Calculated properties

Task: estimate the HSE06-D3(BJ)//r²SCAN+rVV10 result for the reaction O-H* + MoO2Cl2 → O-MoO2Cl* + HCl (first ligand exchange) on AlN(101̄0) surface with every top-layer Al capped by one OH and every top-layer N capped by one H (cell cross-section 0.93 nm² parallel to the surface) (remark: not checked against measurements).
Answer: adsorption energy before reaction, E(adsorbed) − E(separated) -1.73 eV, E(separated products) − E(separated reactants) -0.61 eV, energy of reaction from isolated reactants to isolated products, at the best site identified -0.68 eV, reaction energy ΔE, separated reactants → adsorbed products (before desorption) -0.91 eV and desorption energy of the gaseous product 0.30 eV

Q: What does ωB97M-V//r²SCAN+rVV10 give for the reaction O-H* + HfCl4 → O-HfCl3* + HCl (first ligand exchange) on bixbyite-structure In₂O₃(111) surface hydroxylated with 3.4 bridge-bonded OH per nm² (cell cross-section 1.78 nm² parallel to the surface) (remark: not checked against measurements)?
A: The adsorption energy before reaction, E(adsorbed) − E(separated) is -2.90 eV and the energy of reaction from isolated reactants to isolated products, at the best site identified is -1.32 eV.

Q: What does HSE06-D3(BJ)//r²SCAN+rVV10 give for the reaction SiH4(g) → SiH3* + H* (dissociative adsorption; SiH3 goes to the N atom and H to the Ga atom) at two top atoms that surface each other across a trough (bare Ga and bare N) on clean GaN(10-10) (1.32 nm² cell) (remark: not checked against measurements)?
A: The adsorption energy before reaction, E(adsorbed) − E(separated) is -0.57 eV and the ΔE_rxn from the separated reactants to the product is -2.00 eV.

Q: What does rev-vdW-DF2//r²SCAN+rVV10 give for the reaction SiCl2(g) + Cl* → SiCl3* (insertion in a surface bond) at a surface Si atom on Cl-covered Si(001)-2×1, strained by −3.0% in its plane (2.22 nm² cell) (remark: not checked against measurements)?
A: The adsorption energy before reaction, E(adsorbed) − E(separated) is -0.27 eV and the ΔE_rxn from the separated reactants to the product is -1.08 eV.

Q: What does r²SCAN+rVV10 give for the reaction SiMe3(NMe2) → SiMe3* + NMe2* (dissociative adsorption) on ruthenium (0001) surface with a quarter monolayer of oxygen adsorbed at hcp sites in a (2×2) pattern (cell cross-section 1.01 nm² parallel to the surface) (remark: not checked against measurements)?
A: The adsorption energy before reaction, E(adsorbed) − E(separated) is -1.21 eV, the ΔE_rxn from the separated reactants to the product is -1.85 eV and the E_rxn at the most stable site found (product vs. separated reactants) is -2.12 eV.

Task: estimate the r²SCAN+rVV10 result for the reaction O-H* + Si(nPr)(OMe)3 → O-Si(OMe)3* + C3H8 (first ligand exchange) on amorphous SiO2 with 4.1 OH per nm² (1.45 nm² cell) (remark: not checked against measurements; one patch of a glass that a learned potential made).
Answer: adsorption energy before reaction, E(adsorbed) − E(separated) -1.41 eV, E(separated products) − E(separated reactants) -2.13 eV, energy of reaction from isolated reactants to isolated products, at the best site identified -2.18 eV, reaction energy ΔE, separated reactants → adsorbed products (before desorption) -2.49 eV and desorption energy of the gaseous product 0.37 eV

Q: What does ωB97M-V//r²SCAN+rVV10 give for the reaction O-H* + SiMe3(OMe) → O-SiMe3* + MeOH (first ligand exchange) on (0001)-oriented α-Al₂O₃ with a hydroxylated surface, 15.3 bridge-bonded OH per nm² (cell cross-section 1.37 nm² parallel to the surface) (remark: not checked against measurements)?
A: The adsorption energy before reaction, E(adsorbed) − E(separated) is -0.77 eV, the E(separated products) − E(separated reactants) is 1.48 eV, the energy of reaction from isolated reactants to isolated products, at the best site identified is -0.13 eV, the reaction energy ΔE, separated reactants → adsorbed products (before desorption) is 0.84 eV and the desorption energy of the gaseous product is 0.65 eV.

Task: estimate the ωB97M-V//r²SCAN+rVV10 result for the ligand transfer F* + Si(CH3)4 → CH3* + SiF(CH3)3, which hands CH3 to a top Y atom (originally bonded to 3 O and 3 F) on fluorine-terminated bixbyite-type Y₂O₃(111) with a F surface density of 3.1 nm⁻² (simulation cell with a 1.94 nm² cross-section parallel to the surface) (remark: not checked against measurements).
Answer: E_ads of the reactant prior to reaction (more negative = stronger binding) -0.50 eV, energy of reaction between the separated reactants and the separated products 1.34 eV, reaction energy before product desorption, relative to the separated reactants 0.31 eV and product desorption energy 1.02 eV

Q: What does HSE06-D3(BJ)//r²SCAN+rVV10 give for the reaction GeCl2(g) + H* → GeHCl2* (insertion in a surface bond) at a surface Ge atom on H-covered Ge(110) (1.36 nm² cell) (remark: not checked against measurements)?
A: The adsorption energy before reaction, E(adsorbed) − E(separated) is -0.74 eV and the ΔE_rxn from the separated reactants to the product is -1.27 eV.

Q: What does r²SCAN+rVV10 give for the reaction AsH3(g) → AsH2* + H* (dissociative adsorption) at the two atoms of one dimer (bare Si and bare Si) on clean Si(001)-2×1, with one Sn atom in the nearest like top site that isn't bonded to the site (2.36 nm² cell) (remark: not checked against measurements; the adsorbed state is at another site)?
A: The adsorption energy before reaction, E(adsorbed) − E(separated) is -1.00 eV.

Q: What does RPBE//r²SCAN+rVV10 give for the reaction SiH4(g) → SiH3* + H* (dissociative adsorption) at the two atoms of one dimer (bare Ge and bare Ge) on clean Si(001)-2×1 (2.36 nm² cell) (remark: not checked against measurements)?
A: The adsorption energy before reaction, E(adsorbed) − E(separated) is 0.17 eV and the ΔE_rxn from the separated reactants to the product is -0.94 eV.

Q: What does r²SCAN+rVV10 give for the reaction SiCl3CH3(g) → SiCl2CH3* + Cl* (dissociative adsorption; SiCl2CH3 goes to the C atom and Cl to the Si atom) at an atom of a step's edge and the lower terrace's nearest (bare C and bare Si) on bilayer-stepped 4H-SiC(0001), otherwise H-saturated (cell cross-section 2.62 nm² parallel to the surface) (remark: not checked against measurements)?
A: The adsorption energy before reaction, E(adsorbed) − E(separated) is -0.47 eV and the ΔE_rxn from the separated reactants to the product is -2.25 eV.

Task: estimate the r²SCAN+rVV10 result for the ligand transfer F* + Al(CH3)3 → CH3* + AlF(CH3)2, which hands CH3 to a top Mg atom (originally bonded to 5 F) on MgF₂ (110) surface (simulation cell with a 1.58 nm² cross-section parallel to the surface) (remark: not checked against measurements).
Answer: E_ads of the reactant prior to reaction (more negative = stronger binding) -1.47 eV and energy of reaction between the separated reactants and the separated products 1.40 eV

Task: estimate the rev-vdW-DF2//r²SCAN+rVV10 result for the reaction MoO2Cl2 → MoO2Cl* + Cl* (dissociative adsorption) on bare rutile TiO2(110) (cell cross-section 1.15 nm² parallel to the surface) (remark: not checked against measurements; sensitive to the slab's thickness).
Answer: adsorption energy before reaction, E(adsorbed) − E(separated) -1.21 eV, ΔE_rxn from the separated reactants to the product -1.65 eV and E_rxn at the most stable site found (product vs. separated reactants) -2.09 eV

Task: estimate the rev-vdW-DF2//r²SCAN+rVV10 result for the ligand transfer O* + Hhfac → O-H* + hfac*, which hands hfac to a top Ni atom (originally bonded to 5 O) on clean NiO(100) surface (simulation cell with a 1.38 nm² cross-section parallel to the surface) (remark: not checked against measurements).
Answer: E_ads of the reactant prior to reaction (more negative = stronger binding) -0.84 eV and ΔE from the separated reactants to the product -1.31 eV

Q: What does ωB97M-V//r²SCAN+rVV10 give for the ligand transfer F* + Si(CH3)4 → CH3* + SiF(CH3)3, which hands CH3 to a top Ga atom (originally bonded to 3 F and 2 O) on surface-fluorinated β-Ga₂O₃(010), 11.6 F nm⁻² (simulation cell with a 1.37 nm² cross-section parallel to the surface) (remark: not checked against measurements; the surface is metastable, as it has a lower form)?
A: The E_ads of the reactant prior to reaction (more negative = stronger binding) is -0.70 eV, the reaction energy before product desorption, relative to the separated reactants is -1.51 eV and the reaction energy from the separated reactants to the separated products, in the surface's lowest form found is -0.64 eV.

Task: estimate the HSE06-D3(BJ)//r²SCAN+rVV10 with a ωB97M-V cluster correction result for the etch step (*N)2(*NH)SiF + CHF3(g) → (*N)2SiF2···*NH(CHF2) (CHF3 adding across the Si-N back bond (to *NH)) on β-Si₃N₄(0001) surface with 6.0 F atoms and 6.0 NH groups per nm² (computational cell spanning 1.50 nm² in the surface plane) (remark: not checked against measurements).
Answer: E_ads = E(surface + reactant) − E(surface) − E(reactant) -0.24 eV and reaction energy ΔEr (product relative to isolated reactants) 2.96 eV